tetragonal Hf4NiP (space group P4/mcc), r2SCAN structure by r2SCAN+SOC => average Fermi velocity 3.07 ×10⁵ m/s